DFT results

We ran DFT (LDA) on a neutral Al vacancy (V_Al) in Al4Ag4Sc3 (No. 71) (Al-rich conditions) and found that its defect formation energy is 2.05 eV.
We ran r²SCAN+rVV10 on a neutral Fe vacancy in Ru2FeSi (Fm-3m) (Fe-rich) and found that its defect formation energy is 1.94 eV.
When a neutral W vacancy in W5N6 (P63/mcm) (W-rich) is calculated with r²SCAN+rVV10, the defect formation energy is 0.97 eV.
We ran r²SCAN+U on a neutral Cr vacancy (V_Cr) in CrGeO4 (No. 109) (Cr-rich conditions) and found that its defect formation energy is 10.67 eV.